First-principles data

According to PBE, CoCs3I5 (space group I4/mcm, no. 140) has a ρ_calc of 4.02 g/cm3, a ΔE vs. competing phases of 5 meV per atom and a crystal binding energy relative to isolated atoms of 2.62 eV per atom.
At the r2SCAN+rVV10 level, Cl6CrSr2 (space group P-1, no. 2) shows a calculated lowest direct bandgap of 1.95 eV.
At the AFQMC on cohesion (against r2SCAN+rVV10) level, BaS2 (space group C2/c) shows an AFQMC correction to E_coh of -0.17 eV per atom.
According to r2SCAN+U, FeKO2 (space group P6_322, no. 182) has a calculated lowest direct bandgap of 3.63 eV.